Simulation summary

PET-OMAD-S (machine-learned potential) gives AgCd2GaTe4 in I-42m, no. 121 (+0.5% biaxial strain in the (001) plane) (remark: without LO-TO splitting) a highest Γ-point phonon frequency of 195 cm⁻¹.
DFT-PBEsol gives Be2Zn4S2TeSe3 in C2 (remark: without LO-TO splitting) a highest Γ-point phonon frequency of 512 cm⁻¹.
DFT-PBEsol gives Na2LiGaI4 in I4/mmm, no. 139 (remark: without LO-TO splitting) a highest Γ-point phonon frequency of 200 cm⁻¹.
DFT-PBEsol predicts that Ga3AlN4 in R3m (+0.8% uniaxial strain along [11-20]) (remark: without LO-TO splitting) has a highest Γ-point phonon frequency of 761 cm⁻¹.
DFT-PBEsol predicts that InGa4P4Sb in R3m (+6.75% shear strain between [11-20] and [1-100]) (remark: without LO-TO splitting) has a highest Γ-point phonon frequency of 364 cm⁻¹.
DFT-PBEsol gives KAlS3 in Cmc21, no. 36 (on the lattice of KTlS3) (remark: without LO-TO splitting) a highest Γ-point phonon frequency of 468 cm⁻¹.
PET-OMat-S (machine-learned potential) gives Al3BN2P2 in Cm (remark: without LO-TO splitting) a highest Γ-point phonon frequency of 746 cm⁻¹.
EAM (force field) gives FeNi5 in Cmmm, no. 65 (remark: without LO-TO splitting) a highest Γ-point phonon frequency of 315 cm⁻¹.
DFT-PBEsol gives Li2InAlSeS3 in P1, no. 1 (+1.6% biaxial strain in the (001) plane) (remark: without LO-TO splitting) a highest Γ-point phonon frequency of 427 cm⁻¹.
DFT-PBEsol predicts that lanthanum aluminum oxide (LaAlO3) in P21/m, no. 11 (remark: without LO-TO splitting) has a highest Γ-point phonon frequency of 720 cm⁻¹.
DFT-PBEsol predicts that Zr3MoCN3 in Amm2, no. 38 (remark: without LO-TO splitting) has a highest Γ-point phonon frequency of 659 cm⁻¹.
DFT (r2SCAN) gives BaCuZn2 in R-3m, no. 166 (remark: without LO-TO splitting) a highest Γ-point phonon frequency of 190 cm⁻¹.